Hg4Cu4As3P [No. 107]; PET-OMAD-S (machine-learned potential); lowest optical phonon at the zone centre (negative if imaginary) -36.05 cm⁻¹
KBaHgSb [No. 216]; vdW-DF3-opt2; lowest optical phonon at the zone centre (negative if imaginary) 48.92 cm⁻¹
In2Al3As3P2 [No. 160], (0001) plane strained biaxially by +0.5%; WC; computed smallest direct gap 1.324 eV
CsRbSiH6 [F-43m]; rSCAN; mean electron effective mass 0.44 electron masses
LuCoH6 [No. 166]; BLYP; formation energy -0.34 eV per atom
V2Zn5Fe [C222]; HSE12s (remark: doubtful: the cell isn't fully relaxed); computed band gap 0.00 eV
Pb3SnS4 [R-3m], +2.4% biaxial strain in the (0001) plane, other dimensions held; PBEsol; lowest optical phonon at the zone centre (negative if imaginary) -44.73 cm⁻¹
Nb5In [No. 123], (001) plane strained biaxially by +2.4%; r2SCAN; lattice constant a 3.498 Å; lattice constant c 9.345 Å; density 8.413 g/cm³; mean distance to the nearest neighbour 2.894 Å; shortest distance from In to its first shell of neighbours 2.967 Å; longest distance from In to its first shell of neighbours 3.498 Å
TiS2 [No. 14]; CHGNet 0.3.0 (machine-learned potential) (remark: without LO-TO splitting); highest zone-center phonon frequency 360 cm⁻¹
NaAgTl2S2Se2 [No. 5]; PBEsol (remark: doubtful: the cell and its end members may not have kept one structure); energy of mixing from AgTlSSe and NaTlSSe in the I212121 structure 6.362 meV/atom
AlScZr2 [No. 25]; optB88-vdW (remark: doubtful: it includes the strain energy of another functional's geometry); formation energy -0.22 eV per atom
Ti3TaSi2 [No. 65]; SevenNet-l3i5 (machine-learned potential) (remark: without LO-TO splitting); highest zone-center phonon frequency 322 cm⁻¹